Computed values

diamond cubic Si (Fd-3m, no. 227), Te_Si–O_i center, charge 0, Cs symmetry, atom: the defect's O, with 2 Si as neighbours by r²SCAN (remark: a nearby empty level may soften the modes too much) → largest wavenumber from the one-atom partial Hessian (rest of the lattice frozen) 1011 cm-1, Einstein-oscillator wavenumber ν̃_E for one atom vibrating along its second-stiffest axis in an otherwise rigid lattice 230 cm-1, ν̃_E (softest axis, all other atoms fixed) 147 cm-1
nitrogen interstitial in the subsurface region of C54-TiSi2(111) (Si-terminated), axes a < b < c, the most weakly bound atom of an adsorbed layer of 4.4 N atoms/nm² (3 per cell), with the others left on the surface, most stable site up to 2.15 Å deep by rev-vdW-DF2 (remark: this method missed its lab check on pure metals; the clean surface is partly reconstructed) → energy relative to the adsorbed state N* 1.02 eV
β-Si3N4(0001) bearing 6.0 NH2 groups and 6.0 NH groups per nm², reaction N-H* + HfCl4 → N-HfCl3* + HCl (first ligand exchange), A = 1.50 nm² per surface cell by HSE06-D3(BJ)//r2SCAN+rVV10 (remark: r2SCAN+rVV10 missed its lab check on barriers; a lower path may exist) → ΔE‡ measured from the infinitely separated reactants -0.65 eV, reverse barrier from an intermediate 0.78 eV
a free-standing (010) film of 6 cation layers cut from monoclinic (P21/c) Hf0.5Zr0.5O2, Hf and Zr in alternate planes, with 1 H2O taken up on each face per 27 Å² cell by r2SCAN+rVV10 (remark: the same calculation in HSE06 missed its lab check; sensitive to the arrangement of H; the k-mesh can miss a band edge) → ionization energy from the bulk VBM at the surface with the higher vacuum level 7.09 eV, ionisation potential from the bulk valence band maximum at the lower-vacuum-level face 6.87 eV
an adlayer of atomic F on Si-terminated TiSi(210) (axes b < c < a), 0.97 nm² cell by r2SCAN+rVV10//rev-vdW-DF2 (remark: not checked against measurements; lies above a mixture of thinner and denser layers in rev-vdW-DF2) → integral formation energy per adsorbate at 6.2 nm⁻², referred to gaseous F2 -4.08 eV, integral formation energy per adsorbate at 8.2 nm⁻², referred to gaseous F2 -4.02 eV, integral formation energy per adsorbate at 10.3 nm⁻², referred to gaseous F2 -3.98 eV, integral formation energy per adsorbate at 12.3 nm⁻², referred to gaseous F2 -3.97 eV
single In atom on suspended single-layer GaSe with one V_Se in the top face by HSE06+rVV10 on r2SCAN+rVV10 geometries (remark: the same calculation in r2SCAN+rVV10 missed its lab check) → binding energy at the global-minimum site with respect to the free atom, positive if bound 2.07 eV, saddle-point energy for passing through, measured from the free-atom limit -0.30 eV, energy of the most strongly bound site measured from the adatom state on the pristine sheet -1.23 eV, ΔETS for passing through the sheet (ref. adatom on pristine sheet) 0.54 eV
Ir(111) slab with a p(2×2) array of O adatoms in threefold fcc positions (¼ monolayer), C atom (in C6H5CoO; bonded to O and Co, and to 3 Ir of the surface) of reacted CoCp(CO)2 (split into C6H5CoO (on Ir) and CO (on Ir)), adsorbed at an areal density of 0.98/nm² by PBEsol ΔSCF on r2SCAN+rVV10 geometries (remark: not checked against measurements; other products may be lower) → C 1s core-electron binding energy shift (ΔCEBE) relative to C bonded to O and Co in the free CpCo(CO)2 molecule, corrected by adding the adsorbate-free surface's work function -1.34 eV
Ti2N (P42/mnm), C trapped at a vacancy of N, C next to 6 Ti by PBEsol on rescaled r2SCAN geometries (remark: not checked against measurements; the lowest interstitial has a host atom off its site, which may take a high barrier to reach; in the undisturbed crystal it would dissolve less, bind to vacancies much more strongly and perhaps move faster) → interstitial C–vacancy binding energy without zero-point correction (positive = attractive) 2.10 eV, C–vacancy binding energy (relative to interstitial C, positive for attraction, with r2SCAN ZPE correction) 2.10 eV